Compound  Case  Theory  Remark  C_Q(¹⁷O) [MHz]
amorphous InGaZnO4 with a low mass density of 5.24 g cm⁻³  O atom (bonded to 3 Ga; 3.61 Å from the defect) at interstitial H (charge -1; as a hydroxyl; nearest metals In at 2.6 Å, Zn at 2.6 Å, Ga at 3.0 Å, Ga at 3.0 Å and Ga at 3.1 Å)  LAK on r2SCAN geometries  such values missed their lab check; a learned potential made the glass; metals trap two of the electrons, and in HSE06 such forms are almost never as stable as charge +1  5.61